Calculated properties

| crystal | symmetry | method | remark | result |
|---|---|---|---|---|
| NiAg2O3 | C2/m, No. 12 | r²SCAN+U | - | density 7.17 g/cm³; energy above competing phases 44 meV/atom; states at Fermi level 0.10 per eV per atom |
| La6Sr21O26(311) slab | Fm-3m, No. 225 | DFT (r2SCAN) | perhaps lowered by a distortion | surface energy 0.83 J/m2 |
| BaSrCu12O8 | P3121 | r²SCAN+U | - | density 5.47 g/cm³; energy above competing phases 57 meV/atom |
| MnNi2S3 | P-3m1, No. 164 | DFT (r2SCAN) | - | bulk modulus 100 GPa |
| GeTeCl2 | P21/m, No. 11 | r²SCAN+rVV10 | - | least plasma energy over polarisations 0.01 eV; ratio of the second-greatest to the greatest of the three principal plasma energies 0.93; share of sunlight that a flat surface absorbs 68 %; transmittance of daylight through a film 200 nm thick 0.00 %; plasmonic quality −ε1/ε2 at 555 nm 0.00; reflectance at 555 nm 34 % |
| InMgSbTe | R3m, No. 160 | r²SCAN+rVV10 | - | formation energy -0.56 eV/atom |
| AlCo2Ge | Fm-3m, No. 225 | DFT (r2SCAN) | - | shear modulus 96 GPa; Young's modulus 247 GPa |
| RbBa4Zr4N8F | P4/nmm | Meep, on r²SCAN with the gap of HSE06 | - | wire-grid extinction ratio at 193 nm 42.0 dB; wire-grid transmittance at 193 nm 27 % |
| Mg2Bi4NaO4F9 | Cc, No. 9 | hybrid DFT (HSE06) | - | formation energy -2.45 eV/atom |
| CuTlO | Pnma, No. 62 | Boltzmann equation in r²SCAN+U | - | mean width of the phonons, as a share of their frequency, at 300 K by the Boltzmann equation in r2SCAN+U 18.06 % |
| PbGeF6(11-20) slab | R-3, No. 148 | DFT (r2SCAN) | - | surface energy 0.24 J/m2 |
| NaCs2As3O9 | P21/c, No. 14 | DFT (r2SCAN) | - | volume 18.1 Å³/atom |